Crystal, Case, Functional, Remark, Energy change on adsorption of the intact molecule (negative if bound) [eV]
a-SiO2 with an OH site density of 4.1 sites/nm², "bis(ethylbenzene)molybdenum adsorbed on a full inhibitor layer of (dimethylamino)trimethylsilane (bound by SiMe3(NMe2) + H* → SiC3H9* + C2H7N; 2.8 per nm²), surface cell area 1.45 nm²", optB88-vdW//r2SCAN+rVV10, not checked against measurements; one patch of a glass that a learned potential made; the slab has a lower form, -0.97